{"formula": "BaSn2I6", "sg": "P-31m", "xc": "r2SCAN+rVV10", "ρ_calc [g/cm^3]": 4.59, "E_hull (compound itself excluded from the hull) [meV per atom]": 64, "cohesive energy Ec [eV atom⁻¹]": 2.97}
{"formula": "SbSCl", "sg": "C2/m", "xc": "HSE", "computed direct band gap [eV]": 2.46}